First-principles data

Crystal & Space group & System & Theory & Surface energy [J/m2] \\
\hline
Cs$_{2}$Ba$_{4}$CuZn$_{4}$Si$_{29}$ & I$\bar{4}$ & (112) surface & r2SCAN & 0.92 \\